Computed values

Crystal & Case & Theory & Remark & Mean formation energy per adsorbate (7.6 per nm², against CH4(g) and H2(g)) [eV] & Mean formation energy per adsorbate (10.5 per nm², against CH4(g) and H2(g)) [eV] \\
\hline
an adlayer of CH3C on Ni-terminated δ-Ni2Si(100) (axes b < a < c) & 1.05 nm² cell & RPBE//rev-vdW-DF2 & not checked against measurements; the surface itself rearranges & 3.21 & 3.71 \\